Calculated properties

MoO6Zn3 (R3, No. 146), +2% biaxial strain in the (0001) plane, other dimensions held by DFT (PBEsol) → calculated lowest direct bandgap 1.861 eV